{"compound": "stannite Cu2HgSiTe4", "space_group": "I-42m", "system": "(101) surface", "method": "r2SCAN+rVV10", "surface energy γ [J/m^2]": 0.49}
{"compound": "Re6Hf2Y(213) surface", "space_group": "#141", "method": "r²SCAN", "surface energy γ [J/m^2]": 2.81}
{"compound": "fcc thorium(331) surface", "method": "r²SCAN", "surface energy γ [J/m^2]": 1.27}
{"compound": "Nb4Ti4Ba6O19(100) surface", "space_group": "#38", "method": "r²SCAN", "surface energy γ [J/m^2]": 0.45}
{"compound": "ReMo2Ti2ScCu12Cs6Te8Se12S4(001) surface", "space_group": "#5", "method": "r²SCAN", "remark": "may be polar", "surface energy γ [J/m^2]": 0.34}
{"compound": "AlRuFe2Sc2(110) surface", "space_group": "#63", "method": "r²SCAN", "surface energy γ [J/m^2]": 1.71}
{"compound": "ZrTi3N4", "space_group": "Pm-3m", "system": "(100) surface", "method": "r2SCAN+rVV10", "surface energy γ [J/m^2]": 1.74}
{"compound": "ZnMg2BiTe5(10-13) surface", "space_group": "#156", "method": "rev-vdW-DF2", "surface energy γ [J/m^2]": 0.30}
{"compound": "Ga8Pd3Tb3(110) surface", "space_group": "#63", "method": "r²SCAN", "surface energy γ [J/m^2]": 1.33}
{"compound": "HgIn2SnS6", "space_group": "I41/amd", "system": "(211) surface", "method": "r2SCAN+rVV10", "surface energy γ [J/m^2]": 0.50}
{"compound": "SrPd3Ti4O12", "space_group": "Im-3", "system": "(321) surface", "method": "r²SCAN", "remark": "may be polar", "surface energy γ [J/m^2]": 1.22}
{"compound": "HfBe2", "space_group": "P6/mmm", "system": "(0001) surface", "method": "r2SCAN+rVV10", "surface energy γ [J/m^2]": 2.69}